{"formula": "C4H5NO4Se", "sg": "P-1", "case": "+1.6% uniaxial strain parallel to [010]", "xc": "rVV10", "remark": "doubtful: a label or description may not fit the structure that was computed", "strain energy [meV per atom]": 0.067, "σ_uniaxial (tensile > 0) [GPa]": 0.118}
{"formula": "Ni3Fe8Mn", "sg": "Pmmm", "case": "at 10 GPa", "xc": "r2SCAN", "maximum first-shell bond length around nickel [Å]": 2.451, "volume change [%]": -4.819}
{"formula": "MnMoTa2", "sg": "Fm-3m", "xc": "RPA@r2SCAN", "heat of formation [eV/atom]": -0.20}
{"formula": "Mg5CdS6", "sg": "P3m1", "xc": "PET-OMat-S (machine-learned potential)", "average volume per atom [Å³ per atom]": 23.6}
{"formula": "Cd2Be4Se3Te3", "sg": "P3m1", "xc": "PET-OMAD-S (machine-learned potential)", "average volume per atom [Å³ per atom]": 23.0}
{"formula": "C40H42", "sg": "P-1", "xc": "rVV10", "maximum first-shell bond length around carbon [Å]": 1.508}
{"formula": "UV2O6", "sg": "C2/m", "xc": "PBEsol", "remark": "doubtful", "DOS near E_F (about ±0.2 eV) [states/eV per atom]": 0.998, "spin polarisation near the Fermi level [%]": 99.95}
{"formula": "Pt4NbS6Se4", "sg": "P3m1", "xc": "r2SCAN+rVV10", "DOS near E_F (about ±0.4 eV) [states/eV per atom]": 0.200}
{"formula": "MgPt5Pd2", "sg": "I4/mmm", "xc": "MACE-MPA-0 (machine-learned potential)", "incompressibility [GPa]": 188}
{"formula": "SnCoIrSc", "sg": "F-43m", "xc": "WC", "net magnetization [Bohr magnetons per atom]": 0.26}
{"formula": "BiNiNb2", "sg": "P21/m", "xc": "v2-sregTM", "DOS near E_F (about ±0.2 eV) [states/eV per atom]": 0.842}
{"formula": "TaNb4C5", "sg": "I4/m", "xc": "BEEF-vdW", "calculated bandgap energy [eV]": 0.00}
{"formula": "Ag2W2NbTi3", "sg": "Pmm2", "case": "at 3 GPa", "xc": "HSE12", "average volume per atom [Å³ per atom]": 16.5}
{"formula": "Ga4Al3NAs6", "sg": "R3m", "xc": "LDA", "remark": "doubtful: it includes the strain energy of another functional's geometry", "heat of formation [eV/atom]": -0.38}
{"formula": "In12C2P3N", "sg": "P1", "case": "-1.2% equibiaxial strain in (001)", "xc": "HSE06", "DOS near E_F (about ±0.4 eV) [states/eV per atom]": 0.216, "strain energy [meV per atom]": 1.547, "average of the two in-plane principal stresses (tension taken as positive) [GPa]": -1.003}
{"formula": "Hf4ZrMn5", "sg": "P4/mmm", "case": "spins alternating (110) planes", "xc": "v2-sregTM", "net magnetization [Bohr magnetons per atom]": 0.00}
{"formula": "BaSiSb2O8", "sg": "C2/m", "xc": "DD-r2SCANH", "calculated smallest direct gap [eV]": 5.323}
{"formula": "BaBiO3", "sg": "Pm-3m", "xc": "r2SCAN", "incompressibility [GPa]": 122, "experiment": "BaBiO3 (C2/m): bulk modulus 157 GPa (high-pressure X-ray diffraction)"}
{"formula": "Zn2V5Hf3", "sg": "Amm2", "xc": "PBEsol", "calculated density [g/cm^3]": 9.754, "nearest-neighbor distance averaged over all atoms [Å]": 2.602, "unit cell dimension a [Å]": 3.232, "unit-cell edge length b [Å]": 4.393, "lattice parameter c [Å]": 22.08, "avg. NN distance at the V site (12 neighbors) [Å]": 2.825}
{"formula": "GeSi6C", "sg": "Amm2", "xc": "SCAN", "remark": "doubtful: it includes the strain energy of another functional's geometry", "heat of formation [eV/atom]": 0.24}
{"formula": "PbGe2Cl6", "sg": "C2/m", "case": "-3% uniaxial strain along [100], other dimensions held", "xc": "rev-vdW-DF2", "conduction-band effective mass [m₀]": 0.51}
{"formula": "LaBaGe2", "sg": "Cmcm", "xc": "PBEsol", "DOS near E_F (about ±0.2 eV) [states/eV per atom]": 0.718}
{"formula": "Cr2W3", "sg": "P4/mmm", "xc": "PET-OMat-S (machine-learned potential)", "incompressibility [GPa]": 272}
{"formula": "Al4IrNiLu2", "sg": "Amm2", "case": "+3% (010) biaxial strain, out-of-plane dimension fixed", "xc": "r2SCAN", "nearest-neighbor distance averaged over all atoms [Å]": 2.592, "shortest Ni nearest-neighbour distance [Å]": 2.481, "maximum first-shell bond length around nickel [Å]": 3.057}
{"formula": "Zr3S4Te2", "sg": "P3m1", "case": "at 4.5 GPa", "xc": "rev-vdW-DF2", "average volume per atom [Å³ per atom]": 22.5}
{"formula": "PbB2HfO6", "sg": "R-3", "xc": "LDA", "remark": "doubtful: it includes the strain energy of another functional's geometry", "heat of formation [eV/atom]": -2.81}
{"formula": "CrTi6Sb2", "sg": "Amm2", "xc": "PET-OMAD-S (machine-learned potential)", "average volume per atom [Å³ per atom]": 17.1}
{"formula": "TeS", "sg": "P63/mmc", "xc": "PBEsol", "average volume per atom [Å³ per atom]": 22.0}
{"formula": "BeO", "sg": "P42/mnm", "case": "-3% uniaxial strain along [100]", "xc": "LDA", "hole conductivity effective mass (directional harmonic mean) [m₀]": 1.580}
{"formula": "BaHfBi2O8", "sg": "C2/m", "xc": "MACE-MPA-0 (machine-learned potential)", "average volume per atom [Å³ per atom]": 16.6}
{"formula": "HgSe", "sg": "Pnma", "xc": "DSH", "calculated bandgap energy [eV]": 2.14, "experiment": "HgSe (F-43m): band gap 0.0 eV (zero-gap material)"}
{"formula": "GaRh5P", "sg": "P4/mmm", "xc": "HSEsol", "remark": "without LO-TO splitting", "ω_max(Γ) [cm^-1]": 370}